1. o-HfO2 (space group Pca21), W_Hf, charge -3, spin 1/2, about C1 symmetry, nucleus: Hf with 7 O at 2.03 to 2.28 Å, 3.04 Å from the atom with the most spin: r2SCAN on HSE06 geometries (remark: hardly checked against measurements for such a metal; the electron may be partly the host's own; the isotropic part lacks core polarization) isotropic hyperfine coupling constant of ¹⁷⁷Hf -11.2 MHz, dipolar ¹⁷⁷Hf hyperfine coupling constant T (A∥ = a_iso + 2T) 0.87 MHz
2. HfZrO4 (space group Pc), S on O's site, polar orthorhombic phase, Hf and Zr in alternate (001) planes, charge -1, spin 1/2, on the O site with 1 Hf and 2 Zr at a mean 2.11 Å, about C1 symmetry, nucleus: Hf with 7 O at 2.03 to 2.27 Å, 3.42 Å from the atom with the most spin: r2SCAN on HSE06 geometries (remark: hardly checked against measurements for such a metal; the isotropic part lacks core polarization) isotropic hyperfine coupling constant of ¹⁷⁷Hf 5.78 MHz, dipolar ¹⁷⁷Hf hyperfine coupling constant T (A∥ = a_iso + 2T) -0.38 MHz